Q: What does r2SCAN+rVV10 give for one H2S molecule on free-standing monolayer h-BN with a four-atom hole (one N and its three neighbours) whose 6 rim atoms are replaced by O (at the transition state for passing through)?
A: The widening of the opening (mean in-plane move of the nearest atoms away from the guest) is 0.13 Å.